Computed values

orthorhombic VFe2O3F3 (Pmn2_1, no. 31)
functional: PBE+U
volume: 11.8 Å3/atom